formula  symmetry  method  remark  ΔH_mix relative to PtNi6 (R-3) and PtCu6 (R-3) [meV/atom]
PtCu2Ni4  P-1, No. 2  r2SCAN+rVV10  doubtful: it includes the strain energy of another functional's geometry  43.28